Simulation summary

Task: estimate the HISS+SOC result for CdGa4P4Se (space group R3m) (+1.8% shear deformation between [1-100] and [11-20]).
Answer: theoretical band gap 2.38 eV

Task: estimate the DFT-LDA result for BaCa2MgO (space group P4/mmm).
Answer: volume 25.5 Å³/atom

Task: estimate the GGA-PBEsol result for SiGe3O8 (space group P-4) ((001)-plane biaxial strain: +1.2%).
Answer: lowest optical phonon at the zone centre (negative if imaginary) 38.28 cm⁻¹

Q: What does PET-OMAD-S (machine-learned potential) give for Ti2MoAl2 (space group Amm2)?
A: The volume is 15.6 Å³/atom.

Task: estimate the GGA-PBEsol result for CoPd5 (space group P-62m).
Answer: volume 14.1 Å³/atom

Q: What does r²SCAN give for InGaAlSb3 (space group Cc)?
A: The mean electron effective mass is 0.05 m_e.

Task: estimate the rVV10 result for Hf3Se2S3Te (space group P1).
Answer: hole mass (harmonic mean over directions) 0.307 m_e, shear modulus (Hill average) 21.48 GPa, Young's modulus (Hill average) 53.11 GPa, highest zone-centre vibration of the computed cell 292.1 cm⁻¹, energy of mixing from Hf3Se5Te and Hf3S5Te in the R3 structure -0.321 meV/atom and Poisson's ratio (Hill average) 0.236

Q: What does HSE give for Cu2HgSiSe2Te2 (space group Fmm2)?
A: The theoretical smallest direct gap is 0.840 eV.

Q: What does MS0 give for ZnHfN2 (space group P3m1)?
A: The volume is 12.0 Å³/atom.

Task: estimate the mTASK result for CsSiS3 (space group P-1) (+1.5% uniaxial strain along [100]).
Answer: theoretical band gap 3.76 eV

Task: estimate the HSE result for Ge2BiNbO6 (space group R3).
Answer: theoretical smallest direct gap 3.085 eV

Task: estimate the r²SCAN result for MgGaInSe2Te2 (space group C2).
Answer: static dielectric constant 9.8